First-principles data

| Formula | Symmetry | Case | Functional | Remark | ¹³C isotropic hyperfine parameter a_iso [MHz] | ¹³C anisotropic hyperfine parameter b (A∥ = a + 2b) [MHz] | net unpaired spin inside the atomic Voronoi polyhedron [electrons] |
|---|---|---|---|---|---|---|---|
| 4H-SiC | No. 186 | H-P pair (H_i–P_Si), 4H polytype, charge +1, spin 1/2, on the hexagonal site of Si, about C3v symmetry, nucleus: C with 1 P at 1.77 Å and 3 Si at 1.92 to 1.93 Å, 1.77 Å from the atom with the most spin, mean of 3 alike | DD-PBE0 on HSE06 geometries | this charge is never the stable one | 14.5 | 4.90 | 0.045 |
| cubic diamond (C) | - | monovacancy, charge -2, spin 1, about C3v symmetry, nucleus: C with 4 C at 1.50 to 1.56 Å, 1.5 Å from the atom with the most spin, mean of 6 alike | PBEsol on HSE06 geometries | not a gapped ground state in this method | -4.87 | 0.88 | 0.007 |